isolated system of one neutral rhodium atom and one neutral antimony atom, lowest state identified, spin-unrestricted SCF by scalar-relativistic r2SCAN => ⟨S²⟩ at 0.35 Å 6.02, ⟨S²⟩ at 0.4 Å 6.02, ⟨S²⟩ at 0.45 Å 2.01, ⟨S²⟩ at 0.5 Å 3.01, ⟨S²⟩ at 0.6 Å 1.02, ⟨S²⟩ at 0.7 Å 2.01
isolated system of one neutral boron atom and one neutral zinc atom, lowest state identified, spin-unrestricted SCF by scalar-relativistic r2SCAN => ⟨S²⟩ at 1.4 Å 3.77, ⟨S²⟩ at 1.5 Å 3.77, ⟨S²⟩ at 1.6 Å 3.77, ⟨S²⟩ at 1.8 Å 0.92, ⟨S²⟩ at 2 Å 0.89
isolated system of one neutral lithium atom and one neutral silicon atom, lowest state identified, spin-unrestricted SCF by scalar-relativistic r2SCAN => ⟨S²⟩ at 0.05 Å 0.76, ⟨S²⟩ at 0.07 Å 0.76, ⟨S²⟩ at 0.1 Å 0.76, ⟨S²⟩ at 0.125 Å 0.76, ⟨S²⟩ at 0.15 Å 0.76, ⟨S²⟩ at 0.2 Å 0.76
an isolated pair of neutral Al and Mo atoms, lowest electronic state found, spin-unrestricted by scalar-relativistic r2SCAN => ⟨S²⟩ at 1.1 Å 0.76, ⟨S²⟩ at 1.2 Å 3.77, ⟨S²⟩ at 1.3 Å 3.77, ⟨S²⟩ at 1.4 Å 3.77, ⟨S²⟩ at 1.5 Å 3.79, ⟨S²⟩ at 1.6 Å 3.81
isolated system of one neutral cobalt atom and one neutral xenon atom, lowest state identified, spin-unrestricted SCF by scalar-relativistic r2SCAN => ⟨S²⟩ at 1.3 Å 0.75, ⟨S²⟩ at 1.4 Å 0.75, ⟨S²⟩ at 1.5 Å 0.75, ⟨S²⟩ at 1.6 Å 0.76, ⟨S²⟩ at 1.8 Å 0.81, ⟨S²⟩ at 2 Å 1.19
isolated system of one neutral magnesium atom and one neutral gallium atom, lowest state identified, spin-unrestricted SCF by scalar-relativistic r2SCAN => ⟨S²⟩ at 0.2 Å 0.75, ⟨S²⟩ at 0.25 Å 0.76, ⟨S²⟩ at 0.3 Å 0.76, ⟨S²⟩ at 0.35 Å 0.75, ⟨S²⟩ at 0.4 Å 0.75, ⟨S²⟩ at 0.45 Å 0.76
isolated system of one neutral neon atom and one neutral cobalt atom, lowest state identified, spin-unrestricted SCF by scalar-relativistic r2SCAN => ⟨S²⟩ at 0.45 Å 0.78, ⟨S²⟩ at 0.5 Å 0.77, ⟨S²⟩ at 0.6 Å 0.76, ⟨S²⟩ at 0.7 Å 0.78, ⟨S²⟩ at 0.8 Å 0.76, ⟨S²⟩ at 0.9 Å 0.76
isolated system of one neutral strontium atom and one neutral tellurium atom, lowest state identified, spin-unrestricted SCF by scalar-relativistic r2SCAN => ⟨S²⟩ at 2.2 Å 0.00, ⟨S²⟩ at 2.4 Å 0.00, ⟨S²⟩ at 2.6 Å 0.00
isolated system of one neutral beryllium atom and one neutral titanium atom, lowest state identified, spin-unrestricted SCF by scalar-relativistic r2SCAN => ⟨S²⟩ at 0.07 Å 6.01, ⟨S²⟩ at 0.1 Å 2.00, ⟨S²⟩ at 0.125 Å 2.00, ⟨S²⟩ at 0.15 Å 2.00, ⟨S²⟩ at 0.2 Å 2.00, ⟨S²⟩ at 0.25 Å 2.00
isolated system of one neutral antimony atom and one neutral platinum atom, lowest state identified, spin-unrestricted SCF by scalar-relativistic r2SCAN => ⟨S²⟩ at 1.5 Å 0.76, ⟨S²⟩ at 1.6 Å 0.76, ⟨S²⟩ at 1.8 Å 0.76, ⟨S²⟩ at 2 Å 0.76, ⟨S²⟩ at 2.2 Å 0.76
isolated system of one neutral vanadium atom and one neutral palladium atom, lowest state identified, spin-unrestricted SCF by scalar-relativistic r2SCAN => ⟨S²⟩ at 1.2 Å 3.76, ⟨S²⟩ at 1.3 Å 3.76, ⟨S²⟩ at 1.4 Å 3.76, ⟨S²⟩ at 1.5 Å 3.77, ⟨S²⟩ at 1.6 Å 3.78, ⟨S²⟩ at 1.8 Å 3.90
isolated system of one neutral manganese atom and one neutral molybdenum atom, lowest state identified, spin-unrestricted SCF by scalar-relativistic r2SCAN => ⟨S²⟩ at 2 Å 3.87, ⟨S²⟩ at 2.2 Å 4.61
isolated system of one neutral selenium atom and one neutral iodine atom, lowest state identified, spin-unrestricted SCF by scalar-relativistic r2SCAN => ⟨S²⟩ at 0.3 Å 3.77, ⟨S²⟩ at 0.35 Å 3.76, ⟨S²⟩ at 0.4 Å 3.75, ⟨S²⟩ at 0.45 Å 3.75, ⟨S²⟩ at 0.5 Å 8.76, ⟨S²⟩ at 0.6 Å 8.76
an isolated pair of neutral Al and Nb atoms, lowest electronic state found, spin-unrestricted by scalar-relativistic r2SCAN => ⟨S²⟩ at 1.8 Å 2.05, ⟨S²⟩ at 2 Å 12.01, ⟨S²⟩ at 2.2 Å 12.01, ⟨S²⟩ at 2.4 Å 12.01
isolated system of one neutral hydrogen atom and one neutral boron atom, lowest state identified, spin-unrestricted SCF by scalar-relativistic r2SCAN => ⟨S²⟩ at 0.25 Å 0.00, ⟨S²⟩ at 0.3 Å 0.00, ⟨S²⟩ at 0.35 Å 0.00, ⟨S²⟩ at 0.4 Å 0.00, ⟨S²⟩ at 0.45 Å 0.00, ⟨S²⟩ at 0.5 Å 0.00
an isolated pair of neutral Ni and Cu atoms, lowest electronic state found, spin-unrestricted by scalar-relativistic r2SCAN => ⟨S²⟩ at 0.6 Å 0.76, ⟨S²⟩ at 0.7 Å 0.76, ⟨S²⟩ at 0.8 Å 8.75, ⟨S²⟩ at 0.9 Å 3.79, ⟨S²⟩ at 1 Å 1.04, ⟨S²⟩ at 1.1 Å 0.77
isolated system of one neutral chlorine atom and one neutral niobium atom, lowest state identified, spin-unrestricted SCF by scalar-relativistic r2SCAN => ⟨S²⟩ at 2 Å 6.01
isolated system of one neutral helium atom and one neutral thallium atom, lowest state identified, spin-unrestricted SCF by scalar-relativistic r2SCAN => ⟨S²⟩ at 0.8 Å 0.75, ⟨S²⟩ at 0.9 Å 0.75, ⟨S²⟩ at 1 Å 0.75, ⟨S²⟩ at 1.1 Å 0.75, ⟨S²⟩ at 1.2 Å 0.75, ⟨S²⟩ at 1.3 Å 0.75
isolated system of one neutral helium atom and one neutral gallium atom, lowest state identified, spin-unrestricted SCF by scalar-relativistic r2SCAN => ⟨S²⟩ at 1.3 Å 0.76, ⟨S²⟩ at 1.4 Å 0.76, ⟨S²⟩ at 1.5 Å 0.76, ⟨S²⟩ at 1.6 Å 0.76, ⟨S²⟩ at 1.8 Å 0.76, ⟨S²⟩ at 2 Å 0.76
isolated system of one neutral manganese atom and one neutral platinum atom, lowest state identified, spin-unrestricted SCF by scalar-relativistic r2SCAN => ⟨S²⟩ at 1.3 Å 0.75, ⟨S²⟩ at 1.4 Å 8.77, ⟨S²⟩ at 1.5 Å 8.79, ⟨S²⟩ at 1.6 Å 8.80, ⟨S²⟩ at 1.8 Å 8.81, ⟨S²⟩ at 2 Å 8.83
an isolated pair of neutral Kr and Sr atoms, lowest electronic state found, spin-unrestricted by scalar-relativistic r2SCAN => ⟨S²⟩ at 0.3 Å 2.00, ⟨S²⟩ at 0.35 Å 2.01, ⟨S²⟩ at 0.4 Å 2.00, ⟨S²⟩ at 0.45 Å 2.00, ⟨S²⟩ at 0.5 Å 0.00, ⟨S²⟩ at 0.6 Å 0.00
isolated system of one neutral mercury atom and one neutral bismuth atom, lowest state identified, spin-unrestricted SCF by scalar-relativistic r2SCAN => ⟨S²⟩ at 0.45 Å 0.75, ⟨S²⟩ at 0.5 Å 0.76, ⟨S²⟩ at 0.6 Å 3.75, ⟨S²⟩ at 0.7 Å 0.75, ⟨S²⟩ at 0.8 Å 0.75, ⟨S²⟩ at 0.9 Å 0.75
isolated system of one neutral manganese atom and one neutral tungsten atom, lowest state identified, spin-unrestricted SCF by scalar-relativistic r2SCAN => ⟨S²⟩ at 1.3 Å 0.76, ⟨S²⟩ at 1.4 Å 0.78, ⟨S²⟩ at 1.5 Å 0.79, ⟨S²⟩ at 1.6 Å 0.91, ⟨S²⟩ at 1.8 Å 2.42, ⟨S²⟩ at 2 Å 3.55
isolated system of one neutral neon atom and one neutral barium atom, lowest state identified, spin-unrestricted SCF by scalar-relativistic r2SCAN => ⟨S²⟩ at 0.6 Å 2.15, ⟨S²⟩ at 0.7 Å 0.00, ⟨S²⟩ at 0.8 Å 0.00, ⟨S²⟩ at 0.9 Å 0.00, ⟨S²⟩ at 1 Å 0.00, ⟨S²⟩ at 1.1 Å 0.00
isolated system of one neutral chromium atom and one neutral technetium atom, lowest state identified, spin-unrestricted SCF by scalar-relativistic r2SCAN => ⟨S²⟩ at 0.6 Å 3.76, ⟨S²⟩ at 0.7 Å 0.78, ⟨S²⟩ at 0.8 Å 0.78, ⟨S²⟩ at 0.9 Å 0.79, ⟨S²⟩ at 1 Å 0.81, ⟨S²⟩ at 1.1 Å 0.85
isolated system of one neutral nitrogen atom and one neutral chlorine atom, lowest state identified, spin-unrestricted SCF by scalar-relativistic r2SCAN => ⟨S²⟩ at 1.4 Å 2.01
an isolated pair of neutral N and I atoms, lowest electronic state found, spin-unrestricted by scalar-relativistic r2SCAN => ⟨S²⟩ at 1.8 Å 2.02, ⟨S²⟩ at 2 Å 2.02
isolated system of one neutral carbon atom and one neutral potassium atom, lowest state identified, spin-unrestricted SCF by scalar-relativistic r2SCAN => ⟨S²⟩ at 0.1 Å 0.75, ⟨S²⟩ at 0.125 Å 0.75, ⟨S²⟩ at 0.15 Å 0.75, ⟨S²⟩ at 0.2 Å 0.75, ⟨S²⟩ at 0.25 Å 0.75, ⟨S²⟩ at 0.3 Å 0.75
isolated system of one neutral arsenic atom and one neutral osmium atom, lowest state identified, spin-unrestricted SCF by scalar-relativistic r2SCAN => ⟨S²⟩ at 0.8 Å 0.76, ⟨S²⟩ at 0.9 Å 0.76, ⟨S²⟩ at 1 Å 0.76, ⟨S²⟩ at 1.1 Å 0.75, ⟨S²⟩ at 1.2 Å 0.75, ⟨S²⟩ at 1.3 Å 0.76
an isolated pair of neutral Ti and As atoms, lowest electronic state found, spin-unrestricted by scalar-relativistic r2SCAN => ⟨S²⟩ at 0.6 Å 0.76, ⟨S²⟩ at 0.7 Å 0.76, ⟨S²⟩ at 0.8 Å 0.75, ⟨S²⟩ at 0.9 Å 0.75, ⟨S²⟩ at 1 Å 3.76, ⟨S²⟩ at 1.1 Å 3.76
isolated system of one neutral lithium atom and one neutral argon atom, lowest state identified, spin-unrestricted SCF by scalar-relativistic r2SCAN => ⟨S²⟩ at 0.05 Å 3.75, ⟨S²⟩ at 0.07 Å 3.75, ⟨S²⟩ at 0.1 Å 3.75, ⟨S²⟩ at 0.125 Å 3.75, ⟨S²⟩ at 0.15 Å 0.75, ⟨S²⟩ at 0.2 Å 0.75
isolated system of one neutral silicon atom and one neutral technetium atom, lowest state identified, spin-unrestricted SCF by scalar-relativistic r2SCAN => ⟨S²⟩ at 0.5 Å 0.76, ⟨S²⟩ at 0.6 Å 0.77, ⟨S²⟩ at 0.7 Å 0.76, ⟨S²⟩ at 0.8 Å 0.76, ⟨S²⟩ at 0.9 Å 0.76, ⟨S²⟩ at 1 Å 0.76